[hybrid DFT (HSE06)] Zr2VN3 in Immm (remark: without LO-TO splitting): highest-frequency Γ mode without LO–TO splitting = 560 cm-1
[DFT-PBEsol] orthorhombic Zn4SSe2Te in Pmm2, orthorhombic (remark: doubtful): average high-frequency dielectric constant = 7.631, n_avg (long-wavelength limit, mean over directions) = 2.762